Simulation summary

Cl substituting for Co at the coincidence interface of Si-terminated CoSi2(111) with Ta-terminated WC-type TaN(0001), A = 0.86 nm² per solute, coincidence lattice of 7:12 surface meshes, azimuthal rotation 10.9°, TaN strained by -2.2% and -2.2% / RPBE (remark: the same calculation in r2SCAN missed its lab check; an idealized interface, with no sites tried inside the TaN; the conductor would break within itself first) / Rice-Wang embrittlement energy per solute atom, signed negative for embrittlers and positive for cohesion enhancers, solute ending up on the TaN fracture surface -4.23 eV
(111) twin boundary of MnP-structure NiSi doped with F on an interstitial site, Γ = 1/1.14 atoms/nm² / RPBE (remark: not checked against measurements; the cut leaves faces that lie above the crystal's plain ones) / free-surface minus interface segregation energy per solute atom (Rice-Wang, negative = embrittling), with the most stable site on either fracture surface -3.65 eV
silicon at the [1-10] tilt Σ11 (113) symmetric coincidence-site-lattice grain boundary in FCC Al, Γ = 1/0.93 atoms/nm² / r2SCAN (remark: only its sign was checked against measurements) / free-surface minus interface segregation energy per solute atom (Rice-Wang, negative = embrittling), with the most stable site on either fracture surface -0.25 eV / W_sep(segregated) − W_sep(clean), solute at the lowest-energy site on either fracture surface -0.04 J/m^2
Ti substituting for Si at the (211) twin boundary in C11b WSi2, Γ = 1/0.85 atoms/nm² / PBEsol (remark: not checked against measurements) / change in ideal work of separation per segregant atom, Rice-Wang thermodynamic model, segregant remaining at its as-fractured site (negative if embrittling) 1.31 eV
manganese at the coincidence-lattice interface of rhodium (111) with the (0001) face of β-phase Si3N4, A = 1.56 nm² per solute, coincidence lattice of 25:3 surface meshes, azimuthal rotation 30°, Si3N4 strained by 2% and 2% / RPBE (remark: the same calculation in r2SCAN missed its lab check; an idealized interface, with no sites tried inside the Si3N4) / Rice-Wang ΔW_sep per solute, solute retained on the cleaved Rh surface (< 0 embrittling) 0.19 eV
Mn at the coincidence interface of Mo(110) with Ta-terminated WC-type TaN(0001), one solute atom per 1.05 nm², matched at 15:14 surface cells, rotated by 0.4°, TaN strained by 1.4% and -0.7% / RPBE (remark: the same calculation in r2SCAN missed its lab check; an idealized interface, with no sites tried inside the TaN) / Rice-Wang ΔW_sep per solute, solute retained on the cleaved Mo surface (< 0 embrittling) -0.36 eV
As at a Si site of the [001] Σ5 (310) symmetric tilt grain boundary in C1 (CaF2-type) NiSi2, Γ = 1/0.92 atoms/nm² / PBEsol (remark: not checked against measurements; the fracture surfaces are metastable; the cut leaves faces that lie above the crystal's plain ones) / change in ideal work of separation per segregant atom, Rice-Wang thermodynamic model, segregant remaining at its as-fractured site (negative if embrittling) -0.44 eV
bcc Mo Σ5 (310)[001] symmetrical tilt grain boundary with Cl impurity, Γ = 1/0.78 atoms/nm² / RPBE (remark: only its sign in r2SCAN was checked against measurements) / change in ideal work of separation per segregant atom, Rice-Wang thermodynamic model, segregant remaining at its as-fractured site (negative if embrittling) -4.47 eV
Co at the coincidence interface of Ru(0001) with N-terminated wurtzite AlN(000-1), one solute atom per 0.76 nm², matched at 4:3 surface cells, rotated by 30°, AlN strained by 0.5% and 0.5% / RPBE (remark: the same calculation in r2SCAN missed its lab check; an idealized interface, with no sites tried inside the AlN) / Rice-Wang ΔW_sep per solute, solute retained on the cleaved Ru surface (< 0 embrittling) 0.03 eV
S substituting for Co at the coincidence interface of Si-terminated CoSi2(111) with bcc Ta(110), A = 1.22 nm² per solute, coincidence lattice of 5:8 surface meshes, azimuthal rotation 24.7°, Ta strained by 0.5% and -1.5% / RPBE (remark: the same calculation in r2SCAN missed its lab check; an idealized interface, with no sites tried inside the Ta; the conductor would break within itself first) / Rice-Wang ΔW_sep per solute, solute retained on the cleaved Ta surface (< 0 embrittling) -3.47 eV
S segregated to the coincidence interface between Cu(111) and Ru(0001), A = 0.72 nm² per solute, coincidence lattice of 13:12 surface meshes, azimuthal rotation 16.1°, Ru strained by -2.7% and -2.7% / r2SCAN (remark: this method missed its lab check; an idealized interface, with no sites tried inside the Ru; the conductor would break within itself first) / Rice-Wang ΔW_sep per solute, solute retained on the cleaved Ru surface (< 0 embrittling) -2.72 eV / solute-induced change in work of separation, with the solute on the Ru side after fracture -0.61 J/m^2
Cr at the hcp Ru Σ7 (21-30)[0001] symmetric tilt GB, Γ = 1/0.61 atoms/nm² / r2SCAN (remark: only its sign was checked against measurements; the host has moments that may be an artifact) / change in ideal work of separation per segregant atom, Rice-Wang thermodynamic model, segregant remaining at its as-fractured site (negative if embrittling) -0.14 eV / ΔW_sep per unit area, no solute redistribution after cleavage -0.04 J/m^2
W at the coincidence interface of Ru(0001) with Al-terminated α-Al2O3(0001), A = 0.76 nm² per solute, coincidence lattice of 3:1 surface meshes, azimuthal rotation 30°, Al2O3 strained by -1.6% and -1.6% / PBEsol (remark: the same calculation in r2SCAN missed its lab check; an idealized interface, with no sites tried inside the Al2O3; the cell's two interfaces act on each other across the thin layer) / Rice-Wang ΔW_sep per solute, solute retained on the cleaved Ru surface (< 0 embrittling) 0.04 eV
Te solute at the Σ5(310)[001] STGB in fcc Cu, Γ = 1/0.81 atoms/nm² / PBEsol (remark: only its sign in r2SCAN was checked against measurements) / change in ideal work of separation per segregant atom, Rice-Wang thermodynamic model, segregant remaining at its as-fractured site (negative if embrittling) -1.37 eV
Ta at the coincidence interface of Ru(0001) with N-terminated TiN(111), one solute atom per 1.01 nm², matched at 16:13 surface cells, rotated by 13.9°, TiN strained by 0.3% and 0.3% / RPBE (remark: the same calculation in r2SCAN missed its lab check; an idealized interface, with no sites tried inside the TiN) / Rice-Wang embrittlement energy per solute atom, signed negative for embrittlers and positive for cohesion enhancers, solute ending up on the TiN fracture surface 0.31 eV
Si-for-Ni substitution at the Σ9 (221)[1-10] STGB of CsCl-type NiAl, Γ = 1/0.74 atoms/nm² / r2SCAN (remark: not checked against measurements; the cut leaves faces that lie above the crystal's plain ones) / change in ideal work of separation per segregant atom, Rice-Wang thermodynamic model, segregant remaining at its as-fractured site (negative if embrittling) -1.13 eV / ΔW_sep per unit area, no solute redistribution after cleavage -0.25 J/m^2 / free-surface segregation energy ΔE_seg^FS in NiAl, relative to the solute on a substitutional bulk site, with the solute where cleavage leaves it (negative = segregation favored) -2.90 eV
Cl at a Si site of the [001] Σ5 (310) symmetric tilt grain boundary in C1 (CaF2-type) CoSi2, Γ = 1/0.89 atoms/nm² / r2SCAN (remark: not checked against measurements; a lower, rearranged form isn't counted; the host has moments that may be an artifact; the fracture surfaces are metastable) / free-surface minus interface segregation energy per solute atom (Rice-Wang, negative = embrittling), with the most stable site on either fracture surface -2.59 eV / W_sep(segregated) − W_sep(clean), solute at the lowest-energy site on either fracture surface -0.46 J/m^2 / solute segregation energy to the free surface of CoSi2, substitutional bulk reference, most favourable site on either fracture surface (negative favours segregation) -4.86 eV
interstitial C at the coincidence interface of Si-terminated CoSi2(111) with N-terminated wurtzite AlN(000-1), A = 1.10 nm² per solute, coincidence lattice of 9:13 surface meshes, azimuthal rotation 13.9°, AlN strained by 0.7% and 0.7% / RPBE (remark: the same calculation in r2SCAN missed its lab check; an idealized interface, with no sites tried inside the AlN; the conductor would break within itself first) / Rice-Wang embrittlement energy per solute atom, signed negative for embrittlers and positive for cohesion enhancers, solute ending up on the CoSi2 fracture surface 0.84 eV
N at the coincidence interface of Ir(111) with two sheets of graphene, solute density one per 0.83 nm², 13:16 coincidence cell, 13.9° rotation, graphene strained by -0.5% and -0.5% / r2SCAN+rVV10 (remark: the same calculation in r2SCAN missed its lab check; an idealized interface, with no sites tried inside the graphene) / per-solute change in Griffith work of fracture with the solute retained on the graphene surface (Rice-Wang theory, negative if embrittling) 4.62 eV / change in the work of separation per area (solute on the graphene fracture surface) 0.89 J/m²
Cd solute at the (11-21)[1-100] symmetrical tilt grain boundary in hcp Ti, Γ = 1/0.74 atoms/nm² / PBEsol (remark: only its sign in r2SCAN was checked against measurements; the host has moments that may be an artifact) / change in ideal work of separation per segregant atom, Rice-Wang thermodynamic model, segregant remaining at its as-fractured site (negative if embrittling) -0.92 eV
Al-site P at the [1-10] symmetric tilt Σ3 (111) grain boundary in CsCl-type RuAl, Γ = 1/0.62 atoms/nm² / r2SCAN (remark: not checked against measurements; the fracture surfaces are metastable) / free-surface minus interface segregation energy per solute atom (Rice-Wang, negative = embrittling), with the most stable site on either fracture surface -0.93 eV / W_sep(segregated) − W_sep(clean), solute at the lowest-energy site on either fracture surface -0.24 J/m^2 / solute segregation energy to the free surface of RuAl, substitutional bulk reference, most favourable site on either fracture surface (negative favours segregation) -1.07 eV
interstitial nitrogen at the (211) twin boundary in C11b MoSi2, Γ = 1/0.85 atoms/nm² / RPBE (remark: not checked against measurements) / change in ideal work of separation per segregant atom, Rice-Wang thermodynamic model, segregant remaining at its as-fractured site (negative if embrittling) -1.37 eV
O at the coincidence interface of Rh(111) with TiN(001), one solute atom per 1.00 nm², matched at 16:11 surface cells, rotated by 4.3°, TiN strained by 2.4% and -0.8% / RPBE (remark: the same calculation in r2SCAN missed its lab check; an idealized interface, with no sites tried inside the TiN) / Rice-Wang embrittlement energy per solute atom, signed negative for embrittlers and positive for cohesion enhancers, solute ending up on the TiN fracture surface -2.28 eV
Cl at the coincidence interface of Cu(111) with β-Si3N4(0001), one solute atom per 0.50 nm², matched at 9:1 surface cells, rotated by 0°, Si3N4 strained by -0.3% and -0.3% / r2SCAN (remark: this method missed its lab check; an idealized interface, with no sites tried inside the Si3N4; the conductor would break within itself first; the fracture surfaces are metastable) / Rice-Wang ΔW_sep per solute, solute retained on the cleaved Cu surface (< 0 embrittling) -2.72 eV / solute-induced change in work of separation, with the solute on the Cu side after fracture -0.87 J/m^2